Calculated properties

* Q³ α-cristobalite SiO2(101) surface (4.9 SiOH nm⁻²), band of the O-H stretch of hydrogen-bonded OH bonded to Si (the higher in wavenumber of 2 such; one mode per cell) at the reacting site before the step Sn-O-H* + HfCl4 → Sn-O-HfCl3* + HCl (earlier: SnCl4 binds at O-H and loses Cl as HCl, then H2O replaces the grafted group's Cl with OH, releasing HCl (three times)), 1.6 nm² cell: rev-vdW-DF2 average length of the stretching bonds 0.991 Å